Calculated properties

amorphous In-Ga-Zn oxide (In:Ga:Zn = 2:1:3), O atom (neighbours In at 2.05 Å (which has 3 O), In at 2.14 Å (5 O), In at 2.18 Å (6 O); 3.24 Å from the defect) at an O vacancy (charge +1; the missing O was bonded to 2 In and 2 Zn; nearest metals In at 1.9 Å, Zn at 2.1 Å, In at 2.4 Å, Zn at 2.5 Å and Zn at 3.5 Å) | LAK on r²SCAN geometries (remark: not checked against measurements; a learned potential made the glass; this form is never the stable one in HSE06) | Fermi contact coupling A$_{iso}$ of ¹⁷O -39.4 MHz | smallest-magnitude principal value of the ¹⁷O hyperfine tensor -28.8 MHz | principal ¹⁷O HFCC (middle in magnitude) -28.9 MHz | principal ¹⁷O hyperfine coupling constant of largest magnitude -60.5 MHz
lone Au adatom on a suspended 1T-PtSe$_2$ sheet, one layer thick, with a single Pt vacancy, at the transition state for passing through | r²SCAN+rVV10 | height relative to the layer mid-plane (negative below) 2.87 Å | Bader partial charge of gold 0.02 e | nearest-neighbour Au–Se distance 2.50 Å | deformation energy of the sheet 0.27 eV
gas-phase dissociative electron attachment e⁻ + BMe2(OMe) → BMe2⁻ + OCH3 | ωB97M-V//ωB97X-D3(BJ) (remark: not checked against measurements) | thermochemical reaction threshold ΔE(0 K) 5.80 eV
SiH3(NEt2) adsorbed on bare Cu(111), coverage 1.14 per nm², intact | rev-vdW-DF2 | d$_{min}$(Si_ads-Cu_surf) 2.36 Å
rock-salt AlN doped with 20.8 at.% Sc (cation basis), stress-free, one quasi-random Al38Sc10N48 cell | r²SCAN+rVV10 (remark: this method missed its lab check) | energy difference from the wurtzite phase, E − E$_{wurtzite}$ 180.4 meV per formula unit
bare, unpassivated (110) RuAl, surface Ru atom (bonded to 6 Al and 4 Ru, and to C and Si of the adsorbate; 0.3 Å above the adsorbate-free surface's top heavy atom) beside reacted SiMe3F (split into C2H6FSi (on Ru) and CH3 (on Ru)), coverage 1.00 per nm² | r²SCAN on r²SCAN+rVV10 geometries (remark: other products may be lower) | ground-state Bader charge of Ru -1.50 e | q$_{Bader}$(Ru) with the core hole (hole charge included) -1.44 e
rock-salt AlN doped with 33.3 at.% Dy (cation basis), stress-free, one quasi-random Al32Dy16N48 cell | DFT (PBEsol) (remark: not checked against measurements) | a-axis length 4.444 Å
CH2CNC* fragmentation step giving CH2C* + CN* on an Rh(111) slab | rev-vdW-DF2 | N-C separation at the saddle point for the dissociating bond 1.85 Å | absolute value of the transition-state imaginary frequency, frozen slab 472 cm⁻¹ | net atomic Bader charges summed over the adsorbate in the transition state -0.65 e | ΔZPE‡ (forward) -0.06 eV
indium gallium zinc oxide in P2/m, No. 10, Sb$_{Ga}$, Ga and Zn ordered in rows, charge +1, spin 1/2, about Cs symmetry, nucleus: Ga with 5 O at 1.85 to 2.24 Å, 3.43 Å from the atom with the most spin, mean of 2 alike | HSE06 hybrid DFT (remark: this charge is never the stable one) | atomic spin population (Voronoi partitioning) 0.014 electrons | s-orbital spin population in the atom's PAW sphere 0.007 electrons | N$_p$↑ − N$_p$↓ in the atom's PAW sphere 0.007 electrons | integrated d spin density inside the atomic PAW sphere 0.002 electrons
hydroxylated α-cristobalite SiO$_2$(101) (single silanols, 4.9 OH/nm²), C atom (in C12H34N4Zr; bonded to 3 H and C; C-C 1.52 Å) of reacted Zr(NEtMe)4 (turned into C12H34N4Zr (with H2 from the slab, on O)), coverage 0.61 per nm² | HSE06 ΔSCF on r²SCAN+rVV10 geometries (remark: not checked against measurements; other products may be lower) | core-level C 1s binding-energy shift (relative to C bonded to 3 H and C in gaseous Zr(NEtMe)4) 0.56 eV
amorphous In-Ga-O with In:Ga = 3:1, O atom (bonded to 3 In and 1 Ga at 1.92 to 2.33 Å), defect-free, quenched sample 1 | HSE06 on r²SCAN geometries (remark: such values missed their lab check; a learned potential made the glass) | electric quadrupole coupling constant C_Q of the O-17 nucleus 1.06 MHz
aqueous cleavage of the Si-As bond of SiH2(OH)-AsH2 (a cluster model of arsenic-doped silicon) by HF2⁻, 3 further explicit waters, etchant at 1 mol/L, associative path | LC-ωPBE-D3(BJ)/SMD//B3LYP-D4 (remark: this method missed its lab check; the change with temperature is unreliable) | decadic logarithm of the Eyring–Polanyi rate per bond in s⁻¹ at 80 °C with etchant at 1 mol dm⁻³ 4.6